1. TiSi in Pnma, randomly placed Si vacancies, 12.0 per 100 lattice sites, or 24% of the Si sites, begun with parallel moments: LDA on PBEsol geometries (remark: the lattice partly rebuilt itself on relaxing; a cell changed shape, which a film might not allow; not fully relaxed; relaxed without spin) mean absolute value of the on-site magnetic moments mi 0.00 μ_B, maximum absolute atomic magnetic moment 0.00 μ_B
2. amorphous phase of Ni48Al12N40, liquid-quenched, initial magnetic moments all aligned: DFT-PBEsol (remark: some light atoms bonded to each other; partly a metal with trapped N2 molecules; its elements have begun to separate, so it may depend on the cell's size; not fully relaxed; a learned potential made the glass) mean absolute magnetic moment per atom 0.00 μ_B, largest local magnetic moment magnitude 0.08 μ_B
3. amorphous Cr3Si, melt-quenched, begun with parallel moments: r2SCAN on PBEsol geometries (remark: from only one cell; some moments ended antiparallel, which may not be the lowest order; this functional tends to overestimate metals' moments; a learned potential made the glass) mean absolute magnetic moment per atom 0.48 μ_B, largest local magnetic moment magnitude 2.44 μ_B